Simulation summary

| formula | case | functional | remark | ΔEB(Hf 4f7/2) relative to the substrate line [eV] |
|---|---|---|---|---|
| chlorinated monoclinic HfO2(-111), with 2.3 terminal Cl and 6.9 bridging Cl per nm² | surface Hf atom (bonded to 6 O and Cl; 2.9 Å below the surface's top heavy atom; one of 3 alike) | HSE06 ΔSCF on r²SCAN+rVV10 geometries | its lab check passed, but had no case like this; less sure for a transition metal in a compound | 0.22 |